Simulation summary

1. SnCu3(0001) slab in P63/mmc, hexagonal, film 6.4 angstroms in thickness: LDA work function φ 4.85 eV
2. Ag8SO3 in F-43m, cubic: LDA (remark: doubtful: the cell and its end members may not have kept one structure) excess enthalpy over a mechanical mixture of Pn-3m Ag2O and Pn-3m Ag2S 33.49 meV atom⁻¹
3. fluorite-type ScH2(110) slab in Fm-3m, cubic, film 10.0 angstroms in thickness: r²SCAN work function φ 2.10 eV
4. HfO2, (100)-oriented film, thickness ≈ 10 Å, Se substituted for the outermost O: GGA-PBEsol average nearest-neighbor distance ⟨d_NN⟩ 2.115 Å, thickness between the outermost atoms 11.17 Å, shortest interatomic distance between a substituted site and the remainder of the film 2.520 Å
5. GeSiO4(110) slab in I41md, tetragonal, film 4.3 angstroms in thickness: GGA-PBEsol electron affinity 5.47 eV
6. LuNi2Si2 in I4/mmm, neutral Lu-on-Ni antisite, under -1% of biaxial strain in the (001) plane, 25-atom cell, from the pure elements: GGA-PBEsol E_f 2.79 eV
7. ScGaN2 in R-3m, (10-10) surface, 3.6 Å film: r²SCAN calculated energy gap 1.08 eV
8. Zn3MgO4(010) slab in Cm, monoclinic, film 8.1 angstroms in thickness: vdW-DF-cx (remark: doubtful: it includes the strain energy of another functional's geometry) specific surface energy 1.45 J m⁻²